First-principles data

Compound & Symmetry & experiment & Theory & Heat of formation [eV/atom] \\
\hline
VB₂O₄ & Pbcn & - & r²SCAN+U & -2.4 \\
Hf₂B₂N & P6₃/mmc & - & r2SCAN meta-GGA & -1.4 \\
Mg₃ZnGe₄As₈ & P4̄ & - & r²SCAN+rVV10 & -0.3 \\
PbVO₃ & Pnma & - & r²SCAN+U & -2.1 \\
Ge2Se3 & R-3m & - & vdW-DF-cx & -0.2 \\
As₃Se₂ & R3̄m & - & rev-vdW-DF2 & 0.0 \\
Ac₂MnO₄ & P4₂/ncm & - & r²SCAN+U & -3.2 \\
(NH4)2K10LiZn6RhF28 & P1 & - & r²SCAN+rVV10 & -2.4 \\
Na₂BaO & P4/nmm & - & r2SCAN meta-GGA & -1.4 \\
Ca₃YO₄ & Cmmm & - & r2SCAN meta-GGA & -3.2 \\
Gd₂Mn₂Ni₆Cu₉ & R3̄m & - & r2SCAN meta-GGA & -0.1 \\
ScZrCN & P4/mmm & - & r2SCAN meta-GGA & -1.5 \\
silver hydrogen phosphate & Pmn2₁ & - & r2SCAN meta-GGA & -1.3 \\
AlMoO3 & P63/mmc & - & r²SCAN+U & -2.6 \\
π-tin selenide & - & SnSe (Pnma): formation enthalpy = -88.6 kJ/mol, or -0.459 eV/atom & r2SCAN meta-GGA & -0.4 \\
LiBaYMgCd₂Sb₄ & P2₁/m & - & r2SCAN meta-GGA & -0.8 \\